First-principles data

ωB97M-V//r²SCAN+rVV10 with a CCSD(T) cluster correction predicts that the etch step (*N)2(*NH)SiF + MeOH(g) → (*N)2SiF(OCH3)···*NH2 (MeOH adding across the Si-N back bond (to *NH)) on Si3N4(0001) (β phase) covered by NH2 at 6.0 per nm² and NH at 6.0 per nm² (simulation cell with a 1.50 nm² cross-section parallel to the surface) (remark: not checked against measurements) has an adsorption energy before reaction (negative if bound) of -0.47 eV and a reaction energy (from the separated reactants to the product) of 0.68 eV.
r²SCAN+rVV10 predicts that the etch step (*O)SiF3 + HF(g) → *OH + SiF4(g) (HF breaking the last Si-O back bond; once the site has reacted with 1 HF) on a-SiO2 (4.1 F/nm²) (Si site with initial Si-F bond lengths of 1.56, 1.57 and 1.57 Å and Si-O of 1.61 Å, cleavage of the 1.61 Å bond, 1.45 nm² surface cell) (remark: not checked against measurements; one patch of a glass that a learned potential made; one site of one small amorphous model; the surface is metastable, as it has a lower form) has an adsorption energy before reaction (negative if bound) of -0.26 eV, a reaction energy (from the separated reactants to the separated products) of -0.26 eV, a reaction energy (from the separated reactants to the adsorbed products, before desorption) of -0.52 eV and a desorption energy of the gaseous product of 0.26 eV.
r²SCAN+rVV10 gives the etch step (*Si)2(*SiF)Si• + SF6(g) → (*Si)2(*SiF)SiF + SF5(g) (the dangling bond taking F from SF6) on Si(100)-(2×1):F with one F on each dimer atom (simulation cell with a 1.18 nm² cross-section parallel to the surface) (remark: not checked against measurements) an adsorption energy before reaction (negative if bound) of -0.31 eV and a reaction energy (from the separated reactants to the separated products) of -1.35 eV.
r²SCAN+rVV10 predicts that the reaction SiHCl3(g) → SiHCl2* + Cl* (dissociative adsorption) at the two atoms of one dimer (bare Si and bare Si) on Si0.5Ge0.5(001)-2×1 with co-adsorbed H on surrounding sites (cell cross-section 2.46 nm² parallel to the surface) (remark: not checked against measurements; one random arrangement of the alloy) has an adsorption energy before reaction (negative if bound) of -0.40 eV and a reaction energy (from the separated reactants to the product) of -2.43 eV.
RPBE//r²SCAN+rVV10 predicts that the reaction O-H* + Si(nPr)Cl3 → O-Si(nPr)Cl2* + HCl (first ligand exchange) on hydroxylated α-Al2O3 substrate, (0001) face, bridging OH site density 15.3 nm⁻² (cell cross-section 1.37 nm² parallel to the surface) (remark: not checked against measurements) has an adsorption energy before reaction (negative if bound) of 0.33 eV, a reaction energy (from the separated reactants to the separated products) of 0.96 eV, a reaction energy (from the separated reactants to the separated products, at the best site found) of 0.79 eV, a reaction energy (from the separated reactants to the adsorbed products, before desorption) of 1.00 eV and a desorption energy of the gaseous product of -0.03 eV.
RPBE//r²SCAN+rVV10 predicts that the reaction O-H* + SiMe3(NMe2) → O-SiMe3* + HNMe2 (first ligand exchange) on hydroxylated monoclinic HfO2(001) surface with a bridging OH density of 7.6 nm⁻² (cell cross-section 1.06 nm² parallel to the surface) (remark: not checked against measurements) has an adsorption energy before reaction (negative if bound) of 0.21 eV, a reaction energy (from the separated reactants to the separated products) of -0.33 eV, a reaction energy (from the separated reactants to the adsorbed products, before desorption) of -0.11 eV and a desorption energy of the gaseous product of -0.23 eV.
HSE06-D3(BJ)//r²SCAN+rVV10 predicts that the reaction Si2H6(g) → SiH3* + SiH3* (dissociative adsorption; SiH3 goes to the Ge adatom and SiH3 to the Ge rest atom) at an adatom and the nearest rest atom (bare Ge and bare Ge) on clean Ge(111)-(2×2) with adatoms (cell cross-section 1.66 nm² parallel to the surface) (remark: not checked against measurements) has an adsorption energy before reaction (negative if bound) of -0.54 eV and a reaction energy (from the separated reactants to the product) of -1.55 eV.
rev-vdW-DF2//r²SCAN+rVV10 gives the reaction SiH3CH3(g) → SiH2CH3* + H* (dissociative adsorption) at two neighbouring atoms of a step's edge (bare Si and bare Si) on otherwise hydrogen-terminated 4H-SiC(000-1) surface with steps one bilayer high (cell cross-section 2.62 nm² parallel to the surface) (remark: not checked against measurements; a structure isn't fully relaxed; its electronic state is in doubt) an adsorption energy before reaction (negative if bound) of -0.28 eV and a reaction energy (from the separated reactants to the product) of -2.93 eV.